compound & space group & system & theory & remark & result \\
\hline
Pd$_{4}$Ni & I4/mmm, No. 139 & [110] axis strained by +2%, remaining dimensions unchanged & r2SCAN-L & - & density of states within about 0.2 eV of the Fermi level 1.279 states/eV per atom; spin polarisation near the Fermi level -47.06 %; largest spin moment on one atom 0.963 μB \\
Nb$_{2}$Pt & I4/mcm, No. 140 & - & r2SCAN & without LO-TO splitting & highest zone-center phonon 264 cm-1 \\